Calculated properties

We ran DFT (PBE) on Ga2PAs (P3m1) and found that its crystallographic density Dx is 4.579 g/cm3, its ⟨dNN⟩ is 2.419 angstrom, its cell parameter a is 3.966 angstrom, its unit-cell parameter c is 13.06 angstrom and its mean distance d_avg of the 4 nearest atoms from the Ga site is 2.436 angstrom.